Relaxed structures from a DFT study of Cu substituting for Ru at the coincidence interface of RuAl(110) with Ti(0001)

They can include metastable forms and reference structures, such as a clean host or a free molecule. Learned potentials proposed many of the starting structures, and made any amorphous part.

A periodic cell (Al60CuRu59Ti72), relaxed in r2SCAN with the first 38 atoms held:
192
Lattice="8.9482 4.2182 0 -2.9827 12.6547 0 -0.1492 -0.9537 22.2344" pbc="T T T"
Ti 2.856 1.254 19.24
Ti 2.778 13.701 19.25
Ti -0.05 1.439 19.283
Ti -1.22 3.969 19.327
Ti 4.975 8.47 19.323
Ti 6.72 10.925 19.283
Ti 3.974 11.203 19.319
Ti 5.659 13.474 19.33
Ti 6.041 5.853 19.366
Ti 3.259 6.085 19.406
Ti 0.498 6.358 19.377
Ti 2.273 8.807 19.404
Ti -0.477 9.043 19.405
Ti 7.348 3.346 19.546
Ti 4.458 3.516 19.536
Ti 1.592 3.727 19.467
Ti 1.17 11.446 19.471
Ti -1.696 11.624 19.53
Ru 5.856 7.551 21.419
Ru 5.816 11.782 21.43
Ru -0.094 3.385 21.458
Ru 2.894 3.369 21.535
Ru -0.136 7.584 21.454
Ru 2.866 7.565 21.456
Ru -0.166 11.747 21.544
Ru 2.815 11.728 21.479
Ru -0.139 -0.886 21.566
Ru 5.859 3.344 21.566
Al 1.38 1.241 21.705
Al 4.337 1.221 21.696
Al -1.605 5.46 21.748
Al 4.301 13.88 21.736
Al 4.407 5.44 21.793
Al 7.379 5.45 21.752
Al 1.424 5.458 21.792
Al -1.681 9.682 21.786
Al 1.304 9.677 21.804
Al 4.324 9.673 21.759
Ru 0.037 2.195 1.522
Ru 3.005 2.186 1.504
Al 1.526 4.298 1.516
Al 4.504 4.29 1.541
Al 7.472 4.291 1.538
Ru 0.026 6.407 1.543
Ru 6.011 6.411 1.548
Al -1.481 8.508 1.501
Al 1.509 8.511 1.508
Al 4.503 8.513 1.494
Al 7.497 8.518 1.491
Ru 5.989 10.616 1.533
Al -1.476 12.731 1.536
Al 1.5 12.725 1.512
Al 4.491 12.723 1.483
Ru 2.989 14.827 1.515
Ru 5.963 14.83 1.542
Ru 3.024 6.4 1.563
Ru 0 10.614 1.562
Ru 3.001 10.617 1.553
Ru 0.008 0.071 3.613
Al 4.493 2.178 3.648
Ru 0.032 4.294 3.619
Ru 3.01 4.289 3.636
Ru 5.988 4.29 3.635
Ru 0.016 8.51 3.626
Ru 3.005 8.51 3.615
Ru 5.997 8.513 3.607
Ru 0.017 12.725 3.626
Ru 3.014 12.719 3.595
Ru 5.983 12.721 3.615
Al 1.522 2.181 3.651
Al -1.463 6.401 3.667
Al 1.517 6.402 3.671
Al 4.507 6.401 3.673
Al 7.491 6.403 3.662
Al -1.481 10.616 3.679
Al 1.503 10.616 3.679
Al 4.5 10.612 3.67
Al 4.486 14.833 3.661
Al 1.53 4.289 5.733
Al 4.506 4.289 5.749
Al 7.486 4.288 5.742
Al -1.471 8.517 5.734
Al 1.505 8.52 5.727
Al 4.507 8.513 5.708
Al 7.494 8.512 5.712
Al -1.512 12.727 5.675
Al 1.542 12.727 5.656
Al 4.483 12.725 5.717
Ru 3.009 2.147 5.787
Ru 0.03 2.181 5.758
Ru 0.03 6.407 5.776
Ru 3.01 6.405 5.771
Ru 5.995 6.402 5.764
Ru 3.001 10.615 5.773
Ru 5.994 10.621 5.772
Ru 0.015 10.66 5.821
Ru 3.001 14.835 5.757
Ru 5.983 14.832 5.771
Al 1.488 2.229 7.84
Al 4.527 2.237 7.845
Ru 0.04 4.315 7.845
Ru 3.019 8.484 7.833
Ru 6.009 8.507 7.824
Cu -0.004 12.734 7.789
Ru 2.909 12.719 7.832
Ru 5.95 12.704 7.849
Ru 0.09 0.058 7.875
Ru 3.029 4.293 7.878
Ru 6.028 4.303 7.888
Al -1.466 6.405 7.893
Al 1.53 6.398 7.897
Al 4.518 6.387 7.877
Al 7.506 6.4 7.852
Ru 0.015 8.509 7.87
Al -1.514 10.557 7.895
Al 1.532 10.56 7.893
Al 4.48 10.605 7.88
Al 4.487 14.828 7.863
Al 4.551 8.488 9.824
Al 7.541 8.492 9.836
Al 4.407 12.713 9.821
Al 1.56 4.282 9.876
Al 4.523 4.288 9.916
Al 7.488 4.269 9.924
Al -1.505 8.479 9.875
Al 1.552 8.481 9.86
Al -1.532 12.699 9.932
Al 1.446 12.718 9.86
Ru 2.985 2.131 10.012
Ru 0.047 2.187 10.053
Ru 6.037 6.427 10.092
Ru 2.96 14.804 10.065
Ru 5.952 14.767 10.131
Ru 0.039 6.392 10.197
Ru 3.05 6.419 10.162
Ru 0.005 10.605 10.161
Ru 2.981 10.609 10.155
Ru 5.976 10.584 10.165
Ti 4.401 2.034 12.079
Ti 1.513 2.193 12.074
Ti 7.572 6.579 12.099
Ti 4.287 14.488 12.137
Ti 4.711 6.761 12.178
Ti 6.359 9.163 12.211
Ti 3.623 9.412 12.226
Ti 5.409 11.881 12.225
Ti 2.641 12.129 12.232
Ti 0.226 4.728 12.275
Ti 1.911 7.016 12.322
Ti -0.834 7.278 12.342
Ti 0.911 9.762 12.252
Ti -1.842 10.05 12.274
Ti -0.154 12.366 12.276
Ti -0.054 -0.1 12.377
Ti 5.997 4.296 12.38
Ti 3.091 4.512 12.354
Ti 2.89 1.304 14.502
Ti 0.052 1.532 14.533
Ti 5.55 13.462 14.527
Ti 2.735 13.722 14.496
Ti 7.383 3.374 14.646
Ti 4.525 3.599 14.64
Ti 1.678 3.815 14.614
Ti -1.148 4.044 14.579
Ti 6.181 5.948 14.564
Ti 3.367 6.15 14.616
Ti 4.999 8.464 14.589
Ti 2.2 8.712 14.612
Ti -0.587 8.971 14.578
Ti 6.663 10.823 14.596
Ti 3.886 11.088 14.556
Ti 1.088 11.34 14.595
Ti -1.702 11.599 14.643
Ti 0.553 6.357 14.65
Ti 4.334 1.964 16.977
Ti 1.471 2.182 16.986
Ti 7.585 6.618 16.988
Ti 4.799 6.862 17.024
Ti -0.788 7.392 17.02
Ti 6.472 9.253 17.017
Ti 3.676 9.509 16.999
Ti 0.881 9.74 17.03
Ti -1.918 9.951 17.032
Ti 5.329 11.852 16.975
Ti 2.513 12.054 17.011
Ti 4.206 14.395 16.998
Ti -0.134 -0.187 17.099
Ti 5.975 4.257 17.116
Ti 3.144 4.498 17.117
Ti 0.336 4.759 17.078
Ti 2.011 7.134 17.067
Ti -0.291 12.259 17.063

A periodic cell (Al60CuRu59Ti72), relaxed in r2SCAN with the first 38 atoms held:
192
Lattice="8.9482 4.2182 0 -2.9827 12.6547 0 -0.1492 -0.9537 22.2344" pbc="T T T"
Ti 2.856 1.254 19.24
Ti 2.778 13.701 19.25
Ti -0.05 1.439 19.283
Ti -1.22 3.969 19.327
Ti 4.975 8.47 19.323
Ti 6.72 10.925 19.283
Ti 3.974 11.203 19.319
Ti 5.659 13.474 19.33
Ti 6.041 5.853 19.366
Ti 3.259 6.085 19.406
Ti 0.498 6.358 19.377
Ti 2.273 8.807 19.404
Ti -0.477 9.043 19.405
Ti 7.348 3.346 19.546
Ti 4.458 3.516 19.536
Ti 1.592 3.727 19.467
Ti 1.17 11.446 19.471
Ti -1.696 11.624 19.53
Ru 5.856 7.551 21.419
Ru 5.816 11.782 21.43
Ru -0.094 3.385 21.458
Ru 2.894 3.369 21.535
Ru -0.136 7.584 21.454
Ru 2.866 7.565 21.456
Ru -0.166 11.747 21.544
Ru 2.815 11.728 21.479
Ru -0.139 -0.886 21.566
Ru 5.859 3.344 21.566
Al 1.38 1.241 21.705
Al 4.337 1.221 21.696
Al -1.605 5.46 21.748
Al 4.301 13.88 21.736
Al 4.407 5.44 21.793
Al 7.379 5.45 21.752
Al 1.424 5.458 21.792
Al -1.681 9.682 21.786
Al 1.304 9.677 21.804
Al 4.324 9.673 21.759
Ru 0.037 2.192 1.521
Ru 3.005 2.184 1.505
Al 1.521 4.297 1.509
Al 4.512 4.291 1.529
Al 7.48 4.293 1.549
Ru 0.025 6.405 1.54
Ru 6.011 6.411 1.548
Al -1.482 8.509 1.502
Al 1.508 8.512 1.508
Al 4.496 8.516 1.484
Al 7.496 8.518 1.487
Ru 5.988 10.621 1.533
Al -1.481 12.729 1.542
Al 1.499 12.725 1.516
Al 4.484 12.725 1.494
Ru 2.989 14.827 1.516
Ru 5.961 14.833 1.544
Ru 3.022 6.405 1.561
Ru -0.001 10.612 1.565
Ru 2.999 10.621 1.552
Ru 0.017 0.076 3.64
Al 4.491 2.179 3.648
Ru 0.029 4.295 3.616
Ru 3.019 4.292 3.607
Ru 5.988 4.29 3.635
Ru 0.017 8.502 3.627
Ru 3.003 8.512 3.615
Ru 5.98 8.518 3.587
Ru 0.014 12.724 3.629
Ru 2.997 12.724 3.616
Ru 5.981 12.723 3.616
Al 1.518 2.185 3.651
Al -1.464 6.4 3.671
Al 1.513 6.401 3.676
Al 4.505 6.404 3.673
Al 7.49 6.405 3.663
Al -1.485 10.614 3.674
Al 1.503 10.614 3.676
Al 4.492 10.62 3.67
Al 4.485 14.835 3.661
Al 7.451 8.514 5.649
Al 1.558 4.294 5.67
Al 4.49 4.297 5.739
Al -1.465 8.501 5.729
Al 1.51 8.504 5.732
Al 4.508 8.515 5.713
Al -1.487 12.733 5.737
Al 1.5 12.728 5.716
Al 4.485 12.728 5.713
Ru 0.023 2.223 5.79
Ru 3.001 2.187 5.756
Al 7.471 4.297 5.75
Ru 0.029 6.358 5.821
Ru 3.007 6.407 5.773
Ru 5.991 6.407 5.762
Ru 0.013 10.612 5.779
Ru 2.998 10.618 5.775
Ru 5.99 10.624 5.771
Ru 2.997 14.841 5.759
Ru 5.979 14.835 5.771
Al 1.544 2.135 7.841
Al 4.47 2.182 7.85
Cu 0.052 4.286 7.787
Al 7.451 6.345 7.848
Ru 3.036 8.531 7.846
Ru 6.082 8.516 7.826
Ru 0.007 12.703 7.846
Ru 2.981 12.729 7.829
Ru 5.967 12.751 7.837
Ru 0.001 0.071 7.879
Ru 2.942 4.306 7.873
Ru 5.951 4.281 7.887
Al 4.503 6.408 7.868
Al -1.487 6.457 7.886
Al 1.557 6.459 7.9
Ru 0.027 8.51 7.871
Al -1.486 10.618 7.894
Al 1.51 10.611 7.899
Al 4.512 10.627 7.88
Al 4.472 14.849 7.872
Al 4.581 8.509 9.812
Al 1.451 12.736 9.842
Al 4.435 12.732 9.829
Al 1.581 4.317 9.932
Al 4.49 4.312 9.924
Al 7.455 4.295 9.917
Al -1.518 8.515 9.854
Al 1.542 8.518 9.879
Al 7.55 8.507 9.854
Al -1.51 12.732 9.877
Ru 0.044 2.238 10.014
Ru 2.98 2.184 10.052
Ru 6.036 6.439 10.07
Ru 3.047 6.467 10.14
Ru 6.006 10.598 10.147
Ru 2.957 14.817 10.084
Ru 0.031 6.396 10.157
Ru -0.002 10.605 10.209
Ru 3.006 10.625 10.171
Ru 5.945 14.812 10.156
Ti 4.4 2.028 12.091
Ti 1.504 2.193 12.08
Ti 7.575 6.567 12.094
Ti 4.293 14.487 12.139
Ti 4.719 6.761 12.163
Ti 6.381 9.173 12.225
Ti 3.636 9.407 12.216
Ti 5.41 11.869 12.232
Ti 2.649 12.137 12.219
Ti -0.039 -0.108 12.336
Ti 0.224 4.716 12.294
Ti 1.931 7.004 12.319
Ti -0.788 7.318 12.268
Ti 0.95 9.784 12.327
Ti -1.827 10.023 12.274
Ti -0.154 12.362 12.266
Ti 5.997 4.296 12.38
Ti 3.107 4.5 12.388
Ti 2.892 1.305 14.51
Ti 0.054 1.524 14.517
Ti 3.887 11.076 14.548
Ti 5.553 13.461 14.535
Ti 2.75 13.72 14.505
Ti 7.399 3.377 14.634
Ti 1.683 3.812 14.622
Ti -1.146 4.024 14.585
Ti 6.178 5.948 14.558
Ti 3.372 6.151 14.62
Ti 0.547 6.359 14.629
Ti 5.006 8.47 14.582
Ti 2.219 8.706 14.625
Ti -0.581 8.96 14.588
Ti 6.695 10.834 14.575
Ti 1.096 11.366 14.617
Ti -1.692 11.594 14.627
Ti 4.54 3.594 14.655
Ti 4.335 1.959 16.979
Ti 1.471 2.184 16.988
Ti 7.587 6.613 16.99
Ti 4.803 6.866 17.017
Ti -0.784 7.39 17.013
Ti 6.475 9.255 17.016
Ti 3.681 9.509 17.001
Ti 0.887 9.743 17.044
Ti -1.914 9.953 17.035
Ti 5.334 11.851 16.973
Ti 2.523 12.057 17.011
Ti 4.207 14.4 17.001
Ti -0.129 -0.188 17.093
Ti 5.979 4.257 17.116
Ti 3.149 4.495 17.122
Ti 0.34 4.764 17.079
Ti 2.009 7.131 17.065
Ti -0.29 12.26 17.064

A periodic cell (Al60CuRu59Ti72), relaxed in r2SCAN with the first 38 atoms held:
192
Lattice="8.9482 4.2182 0 -2.9827 12.6547 0 -0.1492 -0.9537 22.2344" pbc="T T T"
Ti 2.856 1.254 19.24
Ti 2.778 13.701 19.25
Ti -0.05 1.439 19.283
Ti -1.22 3.969 19.327
Ti 4.975 8.47 19.323
Ti 6.72 10.925 19.283
Ti 3.974 11.203 19.319
Ti 5.659 13.474 19.33
Ti 6.041 5.853 19.366
Ti 3.259 6.085 19.406
Ti 0.498 6.358 19.377
Ti 2.273 8.807 19.404
Ti -0.477 9.043 19.405
Ti 7.348 3.346 19.546
Ti 4.458 3.516 19.536
Ti 1.592 3.727 19.467
Ti 1.17 11.446 19.471
Ti -1.696 11.624 19.53
Ru 5.856 7.551 21.419
Ru 5.816 11.782 21.43
Ru -0.094 3.385 21.458
Ru 2.894 3.369 21.535
Ru -0.136 7.584 21.454
Ru 2.866 7.565 21.456
Ru -0.166 11.747 21.544
Ru 2.815 11.728 21.479
Ru -0.139 -0.886 21.566
Ru 5.859 3.344 21.566
Al 1.38 1.241 21.705
Al 4.337 1.221 21.696
Al -1.605 5.46 21.748
Al 4.301 13.88 21.736
Al 4.407 5.44 21.793
Al 7.379 5.45 21.752
Al 1.424 5.458 21.792
Al -1.681 9.682 21.786
Al 1.304 9.677 21.804
Al 4.324 9.673 21.759
Ru 0.037 2.194 1.522
Ru 3.005 2.184 1.505
Al 1.532 4.298 1.504
Al 4.507 4.292 1.54
Al 7.478 4.291 1.548
Ru 0.024 6.404 1.541
Ru 6.011 6.409 1.547
Al -1.486 8.509 1.501
Al 1.502 8.514 1.494
Al 4.51 8.516 1.489
Al 7.489 8.518 1.487
Ru 5.988 10.622 1.532
Al -1.483 12.73 1.539
Al 1.506 12.728 1.516
Al 4.483 12.726 1.498
Ru 2.989 14.833 1.518
Ru 5.962 14.826 1.543
Ru 3.024 6.407 1.561
Ru -0.001 10.619 1.563
Ru 3 10.62 1.554
Ru 0.016 0.074 3.634
Al 1.521 2.184 3.649
Al 4.494 2.184 3.648
Ru 0.04 4.297 3.596
Ru 3.011 4.294 3.628
Ru 5.988 4.295 3.64
Ru 0.014 8.51 3.616
Ru 2.995 8.515 3.59
Ru 5.996 8.518 3.61
Ru 0.016 12.726 3.624
Ru 3.002 12.725 3.622
Ru 5.981 12.72 3.625
Al -1.468 6.402 3.673
Al 1.515 6.405 3.672
Al 4.509 6.407 3.675
Al 7.489 6.406 3.663
Al -1.487 10.615 3.674
Al 1.504 10.62 3.676
Al 4.501 10.617 3.675
Al 4.484 14.835 3.66
Al 1.518 4.302 5.724
Al 4.501 4.304 5.749
Al 7.469 4.301 5.749
Al -1.474 8.504 5.734
Al 1.52 8.516 5.716
Al 4.467 8.515 5.654
Al 7.526 8.515 5.658
Al -1.481 12.731 5.728
Al 1.498 12.73 5.714
Al 4.502 12.72 5.727
Ru 0.024 2.191 5.757
Ru 3.005 2.191 5.755
Ru 0.028 6.41 5.777
Ru 3.011 6.412 5.771
Ru 5.992 6.447 5.796
Ru 0.012 10.618 5.777
Ru 3.003 10.621 5.774
Ru 5.995 10.576 5.819
Ru 3.002 14.842 5.76
Ru 5.98 14.835 5.772
Al 1.501 2.185 7.842
Ru -0.023 4.308 7.843
Al 7.52 6.357 7.849
Ru 3.077 8.52 7.838
Cu 6.014 8.503 7.773
Ru -0.001 12.728 7.842
Ru 2.975 12.753 7.823
Ru 0.018 0.052 7.871
Al 4.479 2.204 7.851
Ru 2.987 4.295 7.874
Ru 5.982 4.306 7.893
Al 1.527 6.415 7.89
Al 4.471 6.36 7.87
Al -1.424 6.459 7.897
Ru 0.054 8.533 7.861
Al -1.475 10.612 7.895
Al 1.52 10.631 7.89
Al 4.471 10.674 7.883
Ru 5.99 12.727 7.862
Al 4.485 14.844 7.874
Al 4.556 8.518 9.844
Al 4.413 12.748 9.82
Al 1.455 12.753 9.834
Al 1.541 4.307 9.881
Al 4.499 4.317 9.922
Al 7.471 4.294 9.919
Al -1.465 8.515 9.873
Al 1.56 8.516 9.861
Al 7.562 8.519 9.875
Al -1.514 12.731 9.881
Ru 6.031 6.482 10.037
Ru 0.03 2.198 10.051
Ru 2.979 2.189 10.058
Ru 3.055 6.454 10.132
Ru 5.98 10.613 10.14
Ru 2.963 14.834 10.086
Ru 0.043 6.412 10.181
Ru 0.017 10.636 10.2
Ru 3.006 10.626 10.156
Ru 5.958 14.787 10.159
Ti 4.397 2.035 12.084
Ti 1.507 2.194 12.082
Ti 7.567 6.569 12.097
Ti 4.293 14.478 12.145
Ti 4.709 6.748 12.163
Ti 6.364 9.145 12.229
Ti 3.631 9.413 12.238
Ti 5.421 11.862 12.184
Ti 2.638 12.128 12.213
Ti -0.042 -0.109 12.344
Ti 0.223 4.721 12.303
Ti 1.919 7.012 12.304
Ti -0.814 7.289 12.34
Ti 0.929 9.753 12.297
Ti -1.831 10.029 12.286
Ti -0.152 12.355 12.264
Ti 5.998 4.297 12.372
Ti 3.087 4.506 12.365
Ti 2.891 1.298 14.511
Ti 0.051 1.524 14.528
Ti 3.891 11.091 14.544
Ti 5.553 13.45 14.531
Ti 2.737 13.717 14.503
Ti 7.393 3.374 14.633
Ti 4.532 3.596 14.64
Ti 1.681 3.808 14.626
Ti -1.146 4.035 14.586
Ti 6.176 5.946 14.551
Ti 3.364 6.149 14.611
Ti 0.555 6.357 14.643
Ti 5 8.455 14.588
Ti 2.206 8.703 14.621
Ti -0.581 8.967 14.599
Ti 6.665 10.821 14.578
Ti 1.096 11.345 14.604
Ti -1.702 11.596 14.637
Ti 4.333 1.962 16.977
Ti 1.469 2.179 16.988
Ti 7.585 6.616 16.988
Ti 4.799 6.861 17.02
Ti -0.789 7.388 17.019
Ti 6.474 9.255 17.02
Ti 3.678 9.51 16.999
Ti 0.885 9.741 17.041
Ti -1.918 9.953 17.038
Ti 5.332 11.851 16.97
Ti 2.518 12.057 17.009
Ti 4.206 14.396 16.998
Ti -0.132 -0.187 17.094
Ti 5.977 4.256 17.111
Ti 3.146 4.496 17.118
Ti 0.338 4.758 17.081
Ti 2.011 7.132 17.063
Ti -0.29 12.258 17.061

A periodic cell (Al60CuRu59Ti72), relaxed in r2SCAN with the first 38 atoms held:
192
Lattice="8.9482 4.2182 0 -2.9827 12.6547 0 -0.1492 -0.9537 22.2344" pbc="T T T"
Ti 2.856 1.254 19.24
Ti 2.778 13.701 19.25
Ti -0.05 1.439 19.283
Ti -1.22 3.969 19.327
Ti 4.975 8.47 19.323
Ti 6.72 10.925 19.283
Ti 3.974 11.203 19.319
Ti 5.659 13.474 19.33
Ti 6.041 5.853 19.366
Ti 3.259 6.085 19.406
Ti 0.498 6.358 19.377
Ti 2.273 8.807 19.404
Ti -0.477 9.043 19.405
Ti 7.348 3.346 19.546
Ti 4.458 3.516 19.536
Ti 1.592 3.727 19.467
Ti 1.17 11.446 19.471
Ti -1.696 11.624 19.53
Ru 5.856 7.551 21.419
Ru 5.816 11.782 21.43
Ru -0.094 3.385 21.458
Ru 2.894 3.369 21.535
Ru -0.136 7.584 21.454
Ru 2.866 7.565 21.456
Ru -0.166 11.747 21.544
Ru 2.815 11.728 21.479
Ru -0.139 -0.886 21.566
Ru 5.859 3.344 21.566
Al 1.38 1.241 21.705
Al 4.337 1.221 21.696
Al -1.605 5.46 21.748
Al 4.301 13.88 21.736
Al 4.407 5.44 21.793
Al 7.379 5.45 21.752
Al 1.424 5.458 21.792
Al -1.681 9.682 21.786
Al 1.304 9.677 21.804
Al 4.324 9.673 21.759
Ru 0.037 2.194 1.522
Ru 3.007 2.187 1.505
Al 1.516 4.298 1.503
Al 4.51 4.292 1.533
Al 7.476 4.292 1.542
Ru 0.025 6.406 1.539
Ru 6.011 6.412 1.547
Al -1.486 8.508 1.496
Al 1.514 8.514 1.503
Al 4.509 8.517 1.498
Al 7.492 8.518 1.495
Ru 5.989 10.616 1.535
Al -1.471 12.732 1.53
Al 1.505 12.727 1.52
Al 4.48 12.723 1.498
Ru 2.99 14.828 1.515
Ru 5.962 14.829 1.542
Ru 3.024 6.407 1.561
Ru 0.001 10.616 1.563
Ru 3 10.623 1.555
Ru 0.032 0.071 3.611
Al 1.52 2.184 3.648
Ru 0.029 4.296 3.618
Ru 2.997 4.295 3.605
Ru 5.989 4.291 3.632
Ru 0.018 8.508 3.612
Ru 3.01 8.512 3.614
Ru 5.997 8.512 3.621
Ru 0.019 12.724 3.628
Ru 2.999 12.729 3.629
Ru 5.979 12.724 3.614
Al 4.493 2.185 3.652
Al -1.466 6.401 3.667
Al 1.515 6.406 3.669
Al 4.512 6.403 3.676
Al 7.491 6.401 3.664
Al -1.482 10.613 3.674
Al 1.509 10.617 3.675
Al 4.497 10.618 3.67
Al 4.482 14.837 3.664
Al 1.536 4.297 5.728
Al 4.461 4.295 5.678
Al 7.516 4.294 5.68
Al -1.471 8.512 5.718
Al 1.514 8.514 5.716
Al 4.507 8.509 5.72
Al 7.501 8.509 5.724
Al -1.489 12.728 5.731
Al 1.497 12.735 5.727
Al 4.49 12.735 5.724
Ru 0.029 2.185 5.756
Ru 3.004 2.188 5.754
Ru 0.031 6.409 5.774
Ru 3.012 6.407 5.769
Ru 5.995 6.364 5.801
Ru 0.015 10.616 5.776
Ru 3.003 10.622 5.774
Ru 5.994 10.622 5.772
Ru 5.98 14.837 5.768
Ru 3 14.881 5.798
Al 4.446 2.128 7.844
Al 1.518 2.185 7.839
Cu 5.99 4.296 7.838
Al 7.534 6.459 7.847
Ru 3 8.536 7.84
Ru 6.02 8.514 7.829
Ru 2.977 12.727 7.832
Ru 5.993 12.706 7.845
Ru -0.074 0.064 7.881
Ru 0.089 4.318 7.854
Ru 3.11 4.306 7.882
Al -1.442 6.396 7.89
Al 1.548 6.415 7.891
Al 4.479 6.463 7.869
Ru 0.023 8.512 7.854
Al -1.499 10.608 7.889
Al 1.492 10.625 7.895
Al 4.499 10.619 7.884
Ru -0.037 12.705 7.854
Al 4.517 14.781 7.866
Al 4.563 8.511 9.814
Al 7.55 8.496 9.83
Al 1.452 12.741 9.831
Al 4.431 12.719 9.822
Al 1.593 4.302 9.884
Al -1.481 8.496 9.873
Al 1.526 8.511 9.874
Al -1.539 12.724 9.879
Al 4.502 4.312 9.98
Al 7.479 4.282 9.976
Ru 6.034 6.402 10.034
Ru 2.967 14.852 10.026
Ru 0.042 2.198 10.053
Ru 2.991 2.179 10.051
Ru 3.061 6.467 10.133
Ru 5.943 14.778 10.132
Ru 0.055 6.384 10.194
Ru -0.008 10.631 10.207
Ru 2.989 10.625 10.169
Ru 6.002 10.591 10.165
Ti 4.404 2.034 12.08
Ti 1.51 2.194 12.089
Ti 7.572 6.569 12.086
Ti 4.711 6.746 12.13
Ti 4.28 14.49 12.107
Ti 6.37 9.182 12.217
Ti 3.623 9.396 12.215
Ti 5.395 11.873 12.23
Ti 2.627 12.112 12.225
Ti 0.214 4.724 12.273
Ti 1.914 7.001 12.313
Ti -0.824 7.295 12.334
Ti 0.921 9.749 12.314
Ti -1.841 10.033 12.279
Ti -0.149 12.356 12.257
Ti -0.035 -0.11 12.372
Ti 5.996 4.292 12.39
Ti 3.088 4.5 12.393
Ti 2.891 1.299 14.505
Ti 0.044 1.525 14.533
Ti 5.545 13.462 14.527
Ti 2.746 13.718 14.485
Ti 7.392 3.364 14.638
Ti 1.671 3.813 14.629
Ti -1.147 4.037 14.581
Ti 6.177 5.949 14.553
Ti 3.375 6.153 14.612
Ti 0.553 6.355 14.639
Ti 5.001 8.46 14.576
Ti 2.209 8.702 14.622
Ti -0.589 8.962 14.596
Ti 6.671 10.827 14.591
Ti 3.883 11.072 14.551
Ti 1.089 11.352 14.613
Ti -1.689 11.596 14.64
Ti 4.526 3.588 14.655
Ti 4.334 1.957 16.976
Ti 1.472 2.18 16.988
Ti 7.585 6.617 16.987
Ti 4.8 6.863 17.017
Ti -0.785 7.388 17.022
Ti 6.471 9.252 17.017
Ti 3.679 9.507 16.999
Ti 0.885 9.742 17.041
Ti -1.918 9.951 17.036
Ti 5.331 11.852 16.975
Ti 2.519 12.055 17.011
Ti 4.204 14.396 16.997
Ti -0.133 -0.19 17.099
Ti 5.978 4.258 17.114
Ti 3.145 4.495 17.123
Ti 0.335 4.759 17.08
Ti 2.009 7.129 17.065
Ti -0.292 12.258 17.066
